Zn substituting for Al near the a-Al2O3/a-In3GaZn2O8 interface, interface 1, depth 0.3 Å into a-In3GaZn2O8, 5 oxygen neighbors by HISS (remark: one site in one model; shallow levels aren't counted) -> stable charge with the Fermi level at the VBM of amorphous In3GaZn2O8 1 e, stable charge with the Fermi level at the CBM of amorphous In3GaZn2O8 -1 e